Computed values

Formula, Space group, Case, Method, Remark, Result
Sn5InY8, I-4, "neutral vacancy on the Sn sublattice (site 2 of 2), 28-atom cell", DFT-r2SCAN, "doubtful: the average over energy may be far from the value at the Fermi level itself, and can even change the other way", density of states within about 0.4 eV of the Fermi level 0.591 states/eV per atom
Mg4AuSn, R-3m, -, DFT (LDA), -, density of states within about 0.4 eV of the Fermi level 0.378 states/eV per atom
RuO2, P42/mnm, "neutral vacancy on the Ru sublattice, 24-atom cell", rev-vdW-DF2, -, density of states within about 0.4 eV of the Fermi level 0.541 states/eV per atom
V3Mo5N8, P-3m1, "neutral V-on-Mo antisite (site 2 of 3), 32-atom cell", DFT-HSE06, -, density of states within about 0.4 eV of the Fermi level 0.386 states/eV per atom
BiCu2La5, I4/mcm, "substitutional Sb on the Bi site, 1 in 4", optB88-vdW, -, density of states within about 0.4 eV of the Fermi level 1.200 states/eV per atom
HfPt3La2Ge4, P-4m2, "substitutional Al on the Pt site (4-fold site), 16.7% Al", DFT-PBEsol, -, density of states within about 0.4 eV of the Fermi level 0.450 states/eV per atom
Hf2NbSe2Te4, P3m1, "neutral Te vacancy (site 4 of 4), 36-atom cell", optB88-vdW, -, density of states within about 0.4 eV of the Fermi level 0.467 states/eV per atom
HgNa3F6, R3, "substitutional In on the Hg site, 1 in 4", DFT-HSE06, "doubtful: the average over energy may be far from the value at the Fermi level itself, and can even change the other way", density of states within about 0.4 eV of the Fermi level 0.406 states/eV per atom
NiIrSr2, R3m, "substitutional Pd on the Ir site, 1 in 7", DFT-HSE06, -, density of states within about 0.4 eV of the Fermi level 0.484 states/eV per atom
AuAgCoY8, Cm, -, DFT-PBEsol, -, density of states within about 0.4 eV of the Fermi level 0.953 states/eV per atom; energy of mixing from Y8CoAg2 and Y8CoAu2 in the C2/m structure 0.639 meV/atom
Mo2RuVO10, P4, "neutral interstitial B, 28-atom cell", DFT-PBEsol, -, density of states within about 0.4 eV of the Fermi level 0.312 states/eV per atom; spin polarisation near the Fermi level 40.64 %; net spin moment of the cell 2.639 μB; largest spin moment on one atom 0.946 μB
Au2PtCd3, P4/mmm, -, MS0, -, density of states within about 0.4 eV of the Fermi level 0.302 states/eV per atom
Zn3Cu4, I4/mmm, "substitutional Ga on the Zn site (next to 6 Cu and 8 Zn), 1 in 15", SG4, -, density of states within about 0.4 eV of the Fermi level 0.257 states/eV per atom
Nb2ZrHfN4, P3m1, -, DFT-PBEsol, -, density of states within about 0.4 eV of the Fermi level 0.291 states/eV per atom
Bi6LaCa, P4/mmm, "neutral vacancy on the Bi sublattice (next to 8 Bi, 2 Ca and 2 La), 32-atom cell", HSE03, doubtful, density of states within about 0.4 eV of the Fermi level 0.518 states/eV per atom
HfTi4N4, I4/m, "neutral Ti interstitial, 36-atom cell", r2SCAN+SOC, -, density of states within about 0.4 eV of the Fermi level 0.470 states/eV per atom
PdPt2Si4, R-3m, "substitutional Ir on the Pt site, 1 in 8", DFT (LDA), -, density of states within about 0.4 eV of the Fermi level 0.335 states/eV per atom
Hf3ZnGa3, C2/m, -, r2SCAN+SOC, -, density of states within about 0.4 eV of the Fermi level 0.455 states/eV per atom
Cu3Ni, I4/mmm, -, DFT-r2SCAN, -, density of states within about 0.4 eV of the Fermi level 0.559 states/eV per atom
ZnAgCr4Te4Se4, Imm2, -, DFT-HSE06, -, density of states within about 0.4 eV of the Fermi level 0.202 states/eV per atom; spin polarisation near the Fermi level 25.79 %; largest spin moment on one atom 3.248 μB
Hf2GeSb, R3m, "substitutional Bi on the Sb site, 1 in 13", DFT-PBEsol, -, density of states within about 0.4 eV of the Fermi level 0.515 states/eV per atom
full-Heusler Co2MnGe, -, "substitutional In on the Ge site, 1 in 8", DFT-r2SCAN, -, density of states within about 0.4 eV of the Fermi level 0.439 states/eV per atom; spin polarisation near the Fermi level 43.26 %; net spin moment of the cell 39.49 μB; largest spin moment on one atom 3.289 μB
CuCo, R3m, "substitutional Ni on the Co site (site 1 of 4), 25% Ni", DFT-r2SCAN, -, density of states within about 0.4 eV of the Fermi level 0.631 states/eV per atom; spin polarisation near the Fermi level -55.58 %; net spin moment of the cell 6.15 μB; largest spin moment on one atom 1.976 μB
Y4SnBi2, I-42d, "In substituting for Sn, 1 in 4", r2SCAN+SOC, -, density of states within about 0.4 eV of the Fermi level 0.848 states/eV per atom